Calculated properties

We ran GGA-PBE on NbReSi (P-62m, No. 189) and found that its density of states within about 0.2 eV of the Fermi level is 0.703 states/eV per atom. We ran GGA-PBEsol on the LaY<sub>2</sub> (11-20) surface (P-6m2, No. 187) (7.2 Å film) and found that its density of states within about 0.2 eV of the Fermi level is 1.732 states/eV per atom. When the AgIn<sub>2</sub> (10-11) surface (P-3m1, No. 164) (13.4 Å film) is calculated with GGA-PBE, the density of states within about 0.2 eV of the Fermi level is 0.442 states/eV per atom. We ran WC on the TaNiAl<sub>2</sub> (1 0 0) surface (I-4m2, No. 119) (7.5 Å film) and found that its density of states within about 0.2 eV of the Fermi level is 0.781 states/eV per atom. We ran GGA-PBE on the Fe<sub>4</sub>Co (10-11) surface (R-3m, No. 166) (4.2 Å film) (remark: doubtful) and found that its density of states within about 0.2 eV of the Fermi level is 1.666 states/eV per atom. When the (0001) surface of RuCo2 (P-3m1) (12.5 Å film) is calculated with GGA-PBE, the density of states within about 0.2 eV of the Fermi level is 1.544 states/eV per atom, the spin polarisation near the Fermi level is -18.39 % and the largest spin moment on one atom is 1.643 μB. When the α-titanium (0001) surface (18.3 Å film) is calculated with MS2, the density of states within about 0.2 eV of the Fermi level is 1.208 states/eV per atom. When the AlCu (0 1 0) surface (P2<sub>1</sub>/m, No. 11) (8.1 Å film) is calculated with GGA-PBEsol (remark: doubtful), the density of states within about 0.2 eV of the Fermi level is 0.361 states/eV per atom.